[DFT (r2SCAN)] LaRu2–GaN (10-10) interface: interfacial energy per unit area (γ_int) = 0.48 J/m^2
[DFT (r2SCAN)] NiSi2–GaAs (110) interface: interfacial energy per unit area (γ_int) = 0.93 J/m^2
[DFT (r2SCAN)] IrSi–diamond (111) interface: interfacial energy per unit area (γ_int) = 2.89 J/m^2
[DFT (r2SCAN)] ScB12 on H-terminated diamond(111): interfacial energy per unit area (γ_int) = 1.43 J/m^2
[DFT (r2SCAN)] Zr2Si–InAlAs2 (001) interface: interfacial energy per unit area (γ_int) = 0.22 J/m^2
[DFT (r2SCAN)] MoSi2–Si (111) interface, with segregated Mg: interfacial energy per unit area (γ_int) = 1.61 J/m^2
[DFT (r2SCAN)] Dy–InAlP2 (110) interface: interfacial energy per unit area (γ_int) = -3.82 J/m^2
[DFT (r2SCAN)] YSi–BP (110) interface: interfacial energy per unit area (γ_int) = 0.53 J/m^2
[DFT (r2SCAN)] Pd–InGaP2 (110) interface: interfacial energy per unit area (γ_int) = -2.31 J/m^2
[DFT (r2SCAN)] Sb–AlSb (001) interface: interfacial energy per unit area (γ_int) = 0.61 J/m^2
[DFT (r2SCAN)] Ti–In2AsP (001) interface: interfacial energy per unit area (γ_int) = -1.23 J/m^2
[DFT (r2SCAN)] HfGa3 on ZnO(000-1): interfacial energy per unit area (γ_int) = -1.81 J/m^2
[DFT (r2SCAN)] Ta2Si–Si (111) interface, with segregated Li: interfacial energy per unit area (γ_int) = 1.20 J/m^2
[DFT (r2SCAN)] CrSi on Si(111), with segregated Ag: interfacial energy per unit area (γ_int) = 1.05 J/m^2
[DFT (r2SCAN)] HfOs–GaAs (001) interface: interfacial energy per unit area (γ_int) = 1.00 J/m^2
[DFT (r2SCAN)] Cr–BP (001) interface: interfacial energy per unit area (γ_int) = 1.51 J/m^2
[DFT (r2SCAN)] NbNi3 on AlSb(110): interfacial energy per unit area (γ_int) = 0.51 J/m^2
[DFT (r2SCAN)] ScSi–Si (001) interface, with segregated F: interfacial energy per unit area (γ_int) = 0.06 J/m^2
[DFT (r2SCAN)] Zr3Ir–GaN (000-1) interface: interfacial energy per unit area (γ_int) = -1.50 J/m^2
[DFT (r2SCAN)] TiAl3–Ge (001) interface: interfacial energy per unit area (γ_int) = 0.96 J/m^2
[DFT (r2SCAN)] RhBi on BAs(001): interfacial energy per unit area (γ_int) = 0.52 J/m^2
[DFT (r2SCAN)] Cr on ZnO(000-1): interfacial energy per unit area (γ_int) = -0.04 J/m^2
[DFT (r2SCAN)] CrB on β-Ga2O3(010): interfacial energy per unit area (γ_int) = 2.53 J/m^2
[DFT (r2SCAN)] ScSi on O-terminated diamond(001): interfacial energy per unit area (γ_int) = -5.95 J/m^2